Computed values

Task: estimate the TASK result for Al on Zr's site near the interface of amorphous ZrO2 on amorphous Al2O3 (1.3 Å into the amorphous ZrO2 from interface 1, at a site bonded to 7 O) (remark: one site in one model; a metastable level in HSE06; involves a charge at which the stack's own anions bond to each other; not converged with the cell's size; the same calculation in HSE06 missed its lab check).
Answer: +1/0 trap level above the valence band edge of amorphous ZrO2 1.52 eV